{"compound": "Al5PtRh4", "space_group": "#123", "system": "point defect V_Al^{0} (site 2 of 3), supercell size: 40 atoms, reference: pure elements", "method": "optPBE-vdW", "remark": "doubtful: it includes the strain energy of another functional's geometry", "energy of formation [eV]": 1.43}
{"compound": "Ga5InTeSe5", "system": "point defect In_Ga^{0} (site 1 of 5) in a sheet, supercell size: 36 atoms, reference: pure elements", "method": "LDA", "remark": "doubtful: it includes the strain energy of another functional's geometry", "energy of formation [eV]": 0.25}
{"compound": "Zr7Te", "space_group": "Fm-3m", "system": "neutral Te-on-Zr antisite (next to 12 Zr), 32-atom cell, Zr-rich", "method": "PET-OMat-S (machine-learned potential)", "energy of formation [eV]": -0.02}
{"compound": "TiHf2NbO8", "space_group": "Cmm2", "system": "neutral Hf vacancy (site 1 of 2), 24-atom cell, from the pure elements", "method": "PET-OMat-S (machine-learned potential)", "energy of formation [eV]": 10.11}